First-principles data

| compound | symmetry | case | functional | calculated VBM–CBM gap [eV] |
|---|---|---|---|---|
| Zr3TiN2 | Amm2 | - | LDA | 0.00 |
| CNNbTa | P3m1 | (0001) plane strained biaxially by +2.4% | r2SCAN+rVV10 | 0.00 |
| Ga2SeS | P-6m2 | - | HSE06@PBE | 1.87 |
| tin silicide SnSi7 | P-43m | under uniaxial strain of +0.5% in the [110] direction | HSE06@PBE | 0.71 |